Computed values

| formula | space group | method | result |
|---|---|---|---|
| NaCl-type ScO | - | r²SCAN | average QTAIM charge of Sc 1.61 e; average QTAIM charge of O -1.61 e |
| intermetallic MgCrPt6 | P4/mmm, #123 | r²SCAN | average QTAIM charge of Mg 1.66 e; average QTAIM charge of Cr 1.20 e; average QTAIM charge of Pt -0.48 e |
| RbV5Te8 (rubidium vanadium telluride) | C2/m, #12 | r2SCAN+rVV10 | average QTAIM charge of Rb 0.80 e; average QTAIM charge of V 1.15 e; average QTAIM charge of Te -0.82 e |
| Ca2La2N3 (calcium lanthanum nitride) | C2/m, #12 | r²SCAN | average QTAIM charge of Ca 1.37 e; average QTAIM charge of La 1.48 e; average QTAIM charge of N -1.90 e |
| intermetallic TbAl3 | R-3m, #166 | r²SCAN | average QTAIM charge of Tb 1.11 e; average QTAIM charge of Al -0.37 e |
| Nb2(PO4)3 | Pbcn | r²SCAN | average QTAIM charge of Nb 2.87 e; average QTAIM charge of P 3.92 e; average QTAIM charge of O -1.46 e |
| GeSi | C2/m | r²SCAN | average QTAIM charge of Ge -0.25 e; average QTAIM charge of Si 0.25 e |
| Ta6MoMn5 | Cmmm | r²SCAN | average QTAIM charge of Ta 0.71 e; average QTAIM charge of Mo -0.76 e; average QTAIM charge of Mn -0.70 e |
| MgZnNiF6 (magnesium zinc nickel fluoride) | P-31c, #163 | r2SCAN+U | average QTAIM charge of Mg 1.79 e; average QTAIM charge of Zn 1.51 e; average QTAIM charge of Ni 1.53 e; average QTAIM charge of F -0.81 e |
| α-LiIO3 | - | r²SCAN | average QTAIM charge of Li 0.91 e; average QTAIM charge of I 2.70 e; average QTAIM charge of O -1.20 e |
| BaYAlTe4 (barium yttrium aluminum telluride) | P21/m, #11 | r2SCAN+rVV10 | average QTAIM charge of Ba 1.45 e; average QTAIM charge of Y 1.89 e; average QTAIM charge of Al 2.04 e; average QTAIM charge of Te -1.34 e |
| CsHgIBr2 | P21/m, #11 | r2SCAN+rVV10 | average QTAIM charge of Cs 0.84 e; average QTAIM charge of Hg 0.57 e; average QTAIM charge of I -0.33 e; average QTAIM charge of Br -0.54 e |
| CaRh2Si (calcium rhodium silicide) | P63/mmc, #194 | r²SCAN | average QTAIM charge of Ca 1.36 e; average QTAIM charge of Rh -1.00 e; average QTAIM charge of Si 0.65 e |
| RuRhP (ruthenium rhodium phosphide) | Pnma, #62 | r²SCAN | average QTAIM charge of Ru 0.06 e; average QTAIM charge of Rh 0.02 e; average QTAIM charge of P -0.08 e |
| Sc6As2P3S | C2/m, #12 | r²SCAN | average QTAIM charge of Sc 1.70 e; average QTAIM charge of As -1.68 e; average QTAIM charge of P -1.79 e; average QTAIM charge of S -1.47 e |
| Ti2Sn(PO4)3 | R-3c, #167 | r2SCAN+U | average QTAIM charge of Ti 2.36 e; average QTAIM charge of Sn 1.60 e; average QTAIM charge of P 3.90 e; average QTAIM charge of O -1.50 e |
| IrBrCl6 | C2/c | r2SCAN+rVV10 | average QTAIM charge of Ir 1.35 e; average QTAIM charge of Br 0.27 e; average QTAIM charge of Cl -0.27 e |
| C9H8Cl2O | P21/c | r2SCAN+rVV10 | average QTAIM charge of C 0.11 e; average QTAIM charge of H 0.08 e; average QTAIM charge of O -1.19 e; average QTAIM charge of Cl -0.22 e |
| Cu2HfTeSeS | C2/m, #12 | r²SCAN | average QTAIM charge of Cu 0.32 e; average QTAIM charge of Hf 1.94 e; average QTAIM charge of Te -0.76 e; average QTAIM charge of Se -0.92 e; average QTAIM charge of S -0.90 e |
| intermetallic Ra4Au3 | C2/m, #12 | r²SCAN | average QTAIM charge of Ra 1.07 e; average QTAIM charge of Au -1.42 e |
| Ti3Si (titanium silicide) | I4/mmm, #139 | r²SCAN | average QTAIM charge of Ti 0.61 e; average QTAIM charge of Si -1.84 e |
| GdBi3O4Cl4 | Pmm2, #25 | r2SCAN+rVV10 | average QTAIM charge of Gd 2.16 e; average QTAIM charge of Bi 1.94 e; average QTAIM charge of O -1.27 e; average QTAIM charge of Cl -0.73 e |
| intermetallic SrRhZn | Pnma, #62 | r²SCAN | average QTAIM charge of Sr 1.29 e; average QTAIM charge of Rh -1.17 e; average QTAIM charge of Zn -0.12 e |
| CaZnOSe | P63mc, #186 | r²SCAN | average QTAIM charge of Ca 1.57 e; average QTAIM charge of Zn 0.92 e; average QTAIM charge of O -1.42 e; average QTAIM charge of Se -1.07 e |